Simulation summary

formula & symmetry & functional & average DOS within approximately ±0.4 eV of the Fermi level [states/eV per atom] & spin polarisation in the vicinity of the Fermi level [%] & largest atomic spin magnetic moment [Bohr magnetons] \\
\hline
Hf2Te6V & C2/m & rVV10 & 0.521 & 54.67 & 1.678 \\